Computed values

We ran r2SCAN on the (11-20) surface of hexagonal ScSH in P-6m2 (6.9 Å thick) and found that its surface energy per unit area is 1.18 J m-2. When the (010) surface of orthorhombic Hf2ZrCoCu2Al3 in Amm2 (16.7 Å thick) is calculated with PBEsol, the surface energy per unit area is 2.21 J m-2. When the (0001) surface of hexagonal ScZr3In3 in P63/m (9.8 Å thick) is calculated with r2SCAN+rVV10, the surface energy per unit area is 1.42 J m-2. We ran PBEsol on the (101) surface of tetragonal ScV2 in I4/mmm (9.0 Å thick) and found that its surface energy per unit area is 2.02 J m-2. When the (100) surface of tetragonal ScCo4Sb2 in P42/mnm (10.9 Å thick) is calculated with BEEF-vdW (remark: doubtful: it includes the strain energy of another functional's geometry), the surface energy per unit area is 1.26 J m-2. We ran PBEsol on the (100) surface of tetragonal YTi2Co2 in I4/mmm (8.2 Å thick) and found that its surface energy per unit area is 2.00 J m-2. When the (101) surface of tetragonal Lu2MoO6 in I-42m (15.4 Å thick) is calculated with HSE06, the surface energy per unit area is 0.82 J m-2. We ran PET-OMat-S (machine-learned potential) on the (0001) surface of rhombohedral Pd3AuBi2Sb6 in R-3 (11.1 Å thick) and found that its surface energy per unit area is 0.61 J m-2. We ran PBEsol on the (100) surface of monoclinic Zn2ZrF8 in C2/m (9.4 Å thick) and found that its surface energy per unit area is 0.29 J m-2. When the (100) surface of Y2IrNi in P21/m (10.4 Å film) is calculated with PBEsol, the surface energy per unit area is 1.05 J m-2. When the (100) surface of monoclinic Pt5Al in C2/m (11.5 Å thick) is calculated with MEAM (force field), the surface energy per unit area is 2.32 J m-2. We ran PET-OMat-S+D3(BJ) (machine-learned potential) on the (110) surface of NbIrCuAl in F-43m (4.3 Å film) and found that its surface energy per unit area is 2.45 J m-2. When the (010) surface of monoclinic LaPdCuSn2 in P21/m (6.7 Å thick) is calculated with AM05 (remark: doubtful: it includes the strain energy of another functional's geometry), the surface energy per unit area is 1.23 J m-2. We ran r2SCAN+rVV10 on the (110) surface of cubic LiTiFePt in F-43m (8.3 Å thick) (remark: doubtful: it includes the strain energy of another functional's geometry) and found that its surface energy per unit area is 1.64 J m-2. When the (10-11) surface of rhombohedral FeRh4Si2 in R-3m (10.4 Å thick) is calculated with PBEsol, the surface energy per unit area is 2.29 J m-2. When the (10-10) surface of trigonal BaLa2Se3 in P-3m1 (11.3 Å thick) is calculated with PBEsol, the surface energy per unit area is 1.17 J m-2. We ran BEEF-vdW on the (110) surface of tetragonal RhPdZnAl in P4mm (8.5 Å thick) (remark: doubtful: it includes the strain energy of another functional's geometry) and found that its surface energy per unit area is 1.47 J m-2. We ran HSE06 on the (110) surface of Au4Ag4Sn in I4/mmm (12.6 Å film) (remark: doubtful: it includes the strain energy of another functional's geometry) and found that its surface energy per unit area is 0.97 J m-2. We ran HISS on the (001) surface of TiMoSi in Pnma (12.0 Å film) (remark: doubtful: it includes the strain energy of another functional's geometry) and found that its surface energy per unit area is 2.84 J m-2. When the (11-20) surface of hexagonal SrAuBi in P63mc (7.2 Å thick) is calculated with PET-OMat-S (machine-learned potential), the surface energy per unit area is 0.52 J m-2. When the (110) surface of tetragonal HfMoSi4 in P4/mmm (9.1 Å thick) is calculated with r2SCAN, the surface energy per unit area is 1.83 J m-2. We ran r2SCAN on the (101) surface of tetragonal Fe4Pt5Ni in P4/mmm (10.6 Å thick) and found that its surface energy per unit area is 2.10 J m-2. We ran r2SCAN+D3(BJ) on the (11-20) surface of hexagonal RbScTe2 in P63/mmc (10.6 Å thick) and found that its surface energy per unit area is 0.51 J m-2. When the (101) surface of tetragonal ZrNb2N in P4/nmm (9.4 Å thick) is calculated with LDA (remark: doubtful: it includes the strain energy of another functional's geometry), the surface energy per unit area is 2.86 J m-2. We ran r2SCAN on the (0001) surface of hexagonal CsMo3Te3 in P63/m (11.4 Å thick) and found that its surface energy per unit area is 0.66 J m-2. We ran HSE06 on the (10-10) surface of Hf6GaP2 in P-62m (6.2 Å film) (remark: doubtful: it includes the strain energy of another functional's geometry) and found that its surface energy per unit area is 1.95 J m-2. We ran PET-OMat-S (machine-learned potential) on the (100) surface of tetragonal MgCu2GeSe4 in I-42m (8.6 Å thick) and found that its surface energy per unit area is 0.70 J m-2. We ran LDA on the (100) surface of IrAl3 in P42/mnm (16.3 Å film) (remark: doubtful: it includes the strain energy of another functional's geometry) and found that its surface energy per unit area is 2.10 J m-2. We ran MACE-MPA-0 (machine-learned potential) on the (010) surface of monoclinic La2ScTiO6 in P21/c (11.3 Å thick) and found that its surface energy per unit area is 0.86 J m-2. We ran PBEsol+SOC on the (001) surface of NaCl-type USb (9.1 Å thick) and found that its surface energy per unit area is 0.88 J m-2. We ran HSE06 on the (100) surface of tetragonal BaFeP in P4/nmm (9.5 Å thick) (remark: doubtful: it includes the strain energy of another functional's geometry) and found that its surface energy per unit area is 1.05 J m-2. We ran HSE06 on the (11-20) surface of Ru2CoCu in P-6m2 (3.9 Å film) (remark: doubtful: it includes the strain energy of another functional's geometry) and found that its surface energy per unit area is 1.94 J m-2.